Simulation summary

Compound; Functional; Framework energy relative to the quartz phase [kJ/mol per T]
ATS-type SiO2 at 330 K and 3 bar; PBE-D3(BJ); 10.2